{"formula": "TaPtSe2Te2", "sg": "P-3m1", "case": "Bi substituting for Se, 1 in 8", "xc": "MACE-MPA-0 (machine-learned potential)", "remark": "doubtful: it includes the strain energy of another functional's geometry", "ΔE_sub [eV]": 0.3}
{"formula": "AgS2", "sg": "Cc", "case": "neutral Ag vacancy (site 2 of 2), 36-atom cell", "xc": "r²SCAN", "average nearest-neighbor outward relaxation at the defect site [Å]": -0.084, "maximum atomic displacement in the host lattice [Å]": 0.168}